Computed values

the gas-phase reaction TeF2⁻ → TeF + F⁻ was studied in ωB97M-V//ωB97X-D3(BJ) (remark: not checked against measurements), where its dissociation energy (T = 0 K) equals 2.55 eV.

A surface Ru atom (bonded to 6 Al and 4 Ru, and to Cl of the adsorbate; 0.2 Å above the adsorbate-free surface's top heavy atom; one of 3 alike) beside intact adsorbed SnCl4 on pristine RuAl(110) (1.00 nm⁻² coverage) was studied in RPBE ΔSCF on r2SCAN+rVV10 geometries (remark: its lab check passed, but had no case like this; partly dissociated, with a bond stretched by over 18%; at best metastable, as a reacted form is lower), where its EB(Ru 3d5/2) − EB(substrate Ru 3d5/2) equals 0.16 eV.

Within ωB97M-V//ωB97X-D3(BJ), gaseous MoF5(SH) (name: pentafluoro(sulfanyl)molybdenum) is found to have a S 3p character of the orbital vacated on vertical ionization of 77 %, a Mo 4d character of the orbital vacated on vertical ionization of 11 %, a F 2p character of the orbital vacated on vertical ionization of 11 % and a root-mean-square radius of the orbital emptied on vertical ionisation of 1.6 Å.

Within harmonic transition-state theory on r2SCAN+rVV10//rev-vdW-DF2, splitting of Mo(OH)Cl4* into co-products MoCl4* and OH* on the (110) face of molybdenum (remark: the same calculation in rev-vdW-DF2 missed its lab check on barriers) is found to have a decadic logarithm of the forward rate coefficient in s⁻¹ at 200 °C of 10.2, a decadic logarithm of the forward rate coefficient in s⁻¹ at 300 °C of 10.7, a decadic logarithm of the forward rate coefficient in s⁻¹ at 400 °C of 11.1 and a log10 of the reverse rate coefficient in s⁻¹ per surface site at 300 °C, for unit coverages of the reacting species of 0.7.

Within binary-encounter-Bethe (BEB) theory on Hartree-Fock orbitals with an ωB97M-V threshold, gaseous BaF2 (name: barium difluoride) (remark: not checked against measurements; too low, as an outer core shell is left out) is found to have a total ionisation cross section σ_ion for 100 eV electrons of 5.91 Å², a total ionisation cross section σ_ion for 200 eV electrons of 5.08 Å², a total ionisation cross section σ_ion for 500 eV electrons of 3.20 Å² and a total ionisation cross section σ_ion for 1000 eV electrons of 2.00 Å².

Within optB88-vdW//r2SCAN+rVV10, the reaction [C4H7O]* + Ru(EtCp)2 → EtCp* + [C4H7O]Ru(EtCp)* (Ru(EtCp)2 = bis(ethylcyclopentadienyl)ruthenium) at a full inhibitor layer of butanal (bound by butanal → C4H7O* + ½ H2; 6.1 per nm²), less one molecule per cell, on bare (0001) face of cobalt (1.47 nm² supercell) (remark: not checked against measurements; a structure isn't fully relaxed; from a constrained structure, not a true saddle; the reference layer relaxed to a lower form) is found to have an energy of the transition state with respect to the separated reactants of 5.40 eV and an activation energy from the adsorbed state of 6.11 eV.

Within LAK, ZrBi in Cmcm (r2SCAN-optimized geometry with lattice parameters a < b < c) is found to have a ballistic conductance per unit area across the (111) plane of 0.245 ×10¹⁵ S/m².

Within r2SCAN with semicore states, the 24 In atoms in amorphous InGaZnO4 cooled from the melt at 3 K/ps (quenched, defect-free, sample ID 8) (remark: such values missed their lab check, which had only other elements; a learned potential made the glass) is found to have a mean absolute ¹¹⁵In NQCC (C_Q) over all In nuclei of 247 MHz, a mean indium-115 quadrupolar coupling magnitude C_Q for the 9 atoms with 5 oxygen nearest neighbours of 251 MHz and a mean indium-115 quadrupolar coupling magnitude C_Q for the 15 atoms with 6 oxygen nearest neighbours of 244 MHz.

A surface Ti atom (bonded to 5 N, and to O of the adsorbate; 0.1 Å above the adsorbate-free surface's top heavy atom; one of 2 alike) beside intact adsorbed O2 on pristine TiN(100) (0.86 nm⁻² coverage) was studied in r2SCAN+rVV10, where its min. Ti-N bond distance equals 2.14 Å, its length of the longest titanium–nitrogen bond equals 2.22 Å and its Ti–O bond length to the adsorbate equals 1.91 Å.

Within B3LYP-D4/C-PCM with no outer waters, aqueous [Fe(C6H5O7)(H2O)3]⁻ (octahedral, quintet, ligand bound by 1 alcohol OH and 2 carboxyl O, protonated at coordinated alcohol O; ligand, in any protonation state: citrate) is found to have a maximum harmonic vibrational wavenumber of 3832 cm⁻¹.

a bilayer of MoSSe (Se-Mo-S from the bottom) on MoSe2 in AbA AcA stacking (bottom-up stacking notation, uppercase anions, strained into a commensurate 1×1 cell) was studied in HSE06-D3(BJ) on r2SCAN+rVV10 geometries (remark: not checked against measurements; sensitive to the layer spacing, which this method didn't relax), where its ΔE relative to AbA BaB stacking equals 130.09 meV per unit cell.

A Zn atom (bonded to 4 O; 3.62 Å from the defect) at an O vacancy (charge 0; the missing O was bonded to 1 Ga and 2 Zn; nearest metals Ga at 1.6 Å, Zn at 1.6 Å, Zn at 1.7 Å, Zn at 3.2 Å and Ga at 3.3 Å) in amorphous ternary oxide containing gallium and zinc in a mole ratio of 1 to 5 was studied in DFT-r2SCAN (remark: such values missed their lab check; a learned potential made the glass), where its ⁶⁷Zn quadrupole coupling C_Q (eQV_zz/h) equals 23.2 MHz and its asymmetry parameter η of the electric field gradient tensor equals 0.13.

Within r2SCAN+rVV10, ZrO2 with the monoclinic P21/c structure, Mg acceptors on 3.12% of the cation sublattice, O-site vacancies (1.56%) providing charge compensation (epitaxially strained to the (111) plane of the polar phase at +2% biaxial strain, in its own lowest-energy orientation, single Zr31MgO63 SQS) is found to have a Q_Bader(Mg), mean of 1.77 e, a Q_Bader(Zr), mean of 2.68 e and a Q_Bader(O), mean of -1.34 e.

anatase TiO2:Y,Ta (1 Y and 1 Ta at Ti sites, 8-formula-unit cell) (lowest in energy of the arrangements tried, cell shape and volume relaxed, space group P1) was studied in r2SCAN+rVV10 (remark: not checked against measurements), where its smallest of the lattice parameters a, b and c equals 3.785 Å, its second-longest unit-cell edge equals 3.846 Å, its maximum lattice parameter equals 10.096 Å, its cell volume divided by the number of formula units equals 36.74 Å3 and its maximum displacement d_max from ideal sites equals 0.55 Å.

An O atom (bonded to 1 In and 2 Ga; 2.62 Å from the defect) at an O vacancy (charge +2; the missing O was bonded to 1 In and 2 Ga; nearest metals Ga at 2.1 Å, Ga at 2.3 Å, Ga at 2.5 Å, In at 2.9 Å and Ga at 2.9 Å) in amorphous In-Ga-Zn oxide (In:Ga:Zn = 1:4:1) was studied in HSE06 on r2SCAN geometries (remark: such values missed their lab check; a learned potential made the glass), where its ¹⁷O QCC (C_Q) equals 5.16 MHz.

Within r2SCAN+rVV10, a full inhibitor layer of chlorotrimethylsilane (bound by SiMe3Cl + H* → SiC3H9* + HCl) on amorphous Si3N4 with 4.3×10¹⁴ cm⁻² NH2 and 4.3×10¹⁴ cm⁻² NH (supercell area 1.16 nm², surface density 2.6 molecules per nm²) (remark: one patch of a glass that a learned potential made; the full layer is unfavourable at 200 °C and 100 Pa; the slab has a lower form; this layer may not form) is found to have a slab E_HOMO (vacuum level = 0) of -4.89 eV and an energy of the slab's lowest empty electronic level with the vacuum level at zero of -0.92 eV.

Within detailed balance with unit sticking on RPBE//rev-vdW-DF2, CH2CHCHCO on Rh(211) (remark: the same calculation in rev-vdW-DF2 missed its lab check on binding energies) is found to have a log10(k_des/s⁻¹) at 200 °C of 2.3, a log10(k_des/s⁻¹) at 300 °C of 5.2 and a log10(k_des/s⁻¹) at 400 °C of 7.3.

an isolated pair of neutral Mo and Ba atoms (lowest electronic state found, relative to the separate atoms) was studied in scalar-relativistic MP2 (remark: not checked against measurements), where its pair potential V(r) at r = 0.35 Å equals 8804.8 eV, its pair potential V(r) at r = 0.4 Å equals 6070.7 eV, its pair potential V(r) at r = 0.45 Å equals 4377.2 eV, its pair potential V(r) at r = 0.5 Å equals 3249.6 eV, its pair potential V(r) at r = 0.6 Å equals 1854.9 eV and its pair potential V(r) at r = 0.7 Å equals 1074.2 eV.

Within r2SCAN+rVV10, one Zr atom on free-standing monolayer h-BN with a single N vacancy (remark: this method missed its lab check) is found to have a transition-state energy relative to the isolated atom, for passage through the sheet of -0.56 eV, a saddle-point energy for Zr permeation through the sheet, relative to bulk Zr of 5.40 eV and a saddle-point energy for permeation through the sheet, relative to an adatom on the pristine sheet of 0.46 eV.

Within LAK on r2SCAN geometries, a Zn atom (neighbours O at 1.96, 1.98, 2.06 and 2.06 Å; nearest metal Zn at 3.08 Å; 2.13 Å from the defect) at an O vacancy (charge +2; the missing O was bonded to 1 In, 1 Ga and 2 Zn; nearest metals Zn at 1.7 Å, Zn at 2.1 Å, Ga at 2.3 Å, In at 2.7 Å and Zn at 3.1 Å) in a-In–Ga–Zn–O with cation ratio In:Ga:Zn = 1:1:4 (remark: such values missed their lab check; a learned potential made the glass) is found to have a ⁶⁷Zn quadrupole coupling C_Q (eQV_zz/h) of 26.5 MHz and an asymmetry parameter η of the electric field gradient tensor of 0.21.

Within CCSD(T)//PBE0-D3(BJ), the gas-phase reaction Ru(CO)4(PEt3) → Ru(CO)4 + PEt3 is found to have a ΔH_diss(298 K) of the bond of 197.4 kJ/mol.

Phosphorus replacing silicon in zircon-type hafnium(IV) silicate (total spin moment of 1 μB in the 0 charge state and 0 μB in the -1 charge state) was studied in HISS (remark: one charge is never the lowest (negative U); it has rearranged away from the named sites; such values missed their lab check), where its Franck–Condon shift dFC in charge state 0, from the geometry of charge state -1 equals 3.28 eV and its Franck–Condon shift dFC in charge state -1, from the geometry of charge state 0 equals 2.59 eV.

Within DD-PBE0 on HSE06 geometries, the divacancy in diamond-cubic germanium in Fd-3m (at the measured lattice, charge -1, spin 1/2, about Cs symmetry, nucleus: Ge with 3 Ge at 2.47 to 2.49 Å, 4.39 Å from the atom with the most spin) (remark: this charge is never the stable one; may be spin-contaminated; the isotropic part lacks core polarization) is found to have an isotropic ⁷³Ge hyperfine constant of 11.1 MHz and a ⁷³Ge axial hyperfine parameter b (defined by A∥ = a + 2b) of 0.77 MHz.

electron-impact cracking of Ru(C2H4)(CO)3 gas to Ru(CO)3⁺ + C2H4 + 2e⁻ was studied in B2GP-PLYP-D3(BJ)//ωB97X-D3(BJ) (remark: not checked against measurements), where its thermodynamic threshold energy at 0 K equals 9.40 eV.

niobium at the coincidence-lattice interface between the (110) face of Mo and the (001) face of TiN (Γ = 1/0.84 atoms/nm², 12:10 interface supercell, twisted by 26.2°, TiN lattice strained -1.9% and -4.1%) was studied in RPBE (remark: the same calculation in r2SCAN missed its lab check; an idealized interface, with no sites tried inside the TiN; the fracture surfaces are metastable), where its solute-induced change in the work of separation per solute atom in the Rice-Wang model, solute on the Mo side after fracture (negative = embrittling) equals 0.03 eV.

an isolated pair of neutral Ni and Br atoms (lowest electronic state found, relative to the separate atoms) was studied in scalar-relativistic MP2 (remark: not checked against measurements), where its pair potential V(r) at r = 0.4 Å equals 2998.4 eV, its pair potential V(r) at r = 0.45 Å equals 2134.7 eV, its pair potential V(r) at r = 0.5 Å equals 1563.1 eV, its pair potential V(r) at r = 0.6 Å equals 867.9 eV, its pair potential V(r) at r = 0.7 Å equals 505.3 eV and its pair potential V(r) at r = 0.8 Å equals 290.8 eV.

An As atom (bonded to 3 N) of gaseous tris(dimethylamino)arsine (As(NMe2)3) (free molecule) was studied in RPBE ΔSCF on r2SCAN+rVV10 geometries (remark: its lab check passed, but lacked some of these elements; its calibration, in a metal, may not carry over), where its vacuum-referenced As 3d5/2 core-level binding energy calibrated against one experimental peak equals 48.00 eV.

Within transition-state theory on rev-vdW-DF2//r2SCAN+rVV10, the reaction SiH2Cl2(g) → SiH2Cl* + Cl* (dissociative adsorption) at the two atoms of one dimer (bare Si and bare Si) on otherwise chlorine-terminated Si(001) 2x1 surface (2.36 nm² surface cell) (remark: r2SCAN+rVV10 missed its lab check on barriers) is found to have a log10 of the gas-surface reaction rate in s⁻¹ per free site at a reactant gas pressure of 1 Torr and 400 °C of 4.1, a log10 of the gas-surface reaction rate in s⁻¹ per free site at a reactant gas pressure of 1 Torr and 600 °C of 3.5, a log10 of the gas-surface reaction rate in s⁻¹ per free site at a reactant gas pressure of 1 Torr and 800 °C of 3.1, a log10 of the gas-surface reaction rate in s⁻¹ per free site at a reactant gas pressure of 1 Torr and 1000 °C of 2.9, a log10 of the rate constant in s⁻¹ from the adsorbed state at 400 °C of 11.1 and a log10 of the rate constant in s⁻¹ from the adsorbed state at 600 °C of 11.4.

An O atom (bonded to 3 In and 1 Zn; 3.86 Å from the defect) at an O vacancy holding one H (charge +1; as H on metal; the missing O was bonded to 4 In and 1 Zn; nearest metals Zn at 1.9 Å, In at 2.4 Å, In at 2.6 Å, In at 2.8 Å and In at 2.8 Å) in amorphous ternary oxide containing indium and zinc in a mole ratio of 5 to 1 was studied in HSE06 on r2SCAN geometries (remark: such values missed their lab check; a learned potential made the glass), where its ¹⁷O QCC (C_Q) equals -1.78 MHz.

the gas-phase dipolar dissociation e⁻ + IrF(CO)3 → IrF(CO)2⁻ + CO⁺ + e⁻ was studied in B2GP-PLYP-D3(BJ)//ωB97X-D3(BJ) (remark: not checked against measurements), where its thermodynamic threshold energy at 0 K equals 13.50 eV.

gaseous Si(nPr)F2 (name: difluoro(propyl)silicon) was studied in PBE0-D3(BJ)//ωB97X-D3(BJ) (remark: this method's mean absolute error is over its lab check's limit), where its adiabatic electron affinity EA_ad equals 1.51 eV.

Within r2SCAN+rVV10, polar orthorhombic (Pca21) ZrO2 with Cd on 6.25% of the cation sites and compensating vacancies on 3.12% of the O sites (stress-free, one quasi-random Zr30Cd2O62 cell, uniform polarization reversal with oxygen crossing the cation planes, through Pbcm) (remark: this method missed its lab check; real films switch at far lower fields) is found to have an intrinsic Ec from the steepest slope of the path (forward) of 15.3 MV/cm and an intrinsic switching field from the maximum slope of the energy path, backward of 15.3 MV/cm.